With r2SCAN meta-GGA, we obtain for tetragonal In3Pd12Ta (space group #139) a total magnetic moment per atom of 0.00 Bohr magnetons per atom.

Calculations on monoclinic AgB26N27 (space group #8) with r2SCAN+rVV10 yield a volume of 9.3 Å³ per atom.

Calculations on cubic zinc thioaluminate (space group #227) with the study of doping limits (r2SCAN, against HSE06's band edges) yield a p-type pinning energy relative to the VBM of 1.08 eV, an n-type doping limit (E_CBM − EF) of 0.35 eV and a max(n-type doping limit below CBM, p-type doping limit above VBM) of 1.08 eV.

With optB86b-vdW, we obtain for rhombohedral Hf2AsTe2 (space group #166) a formation energy of -0.92 eV/atom.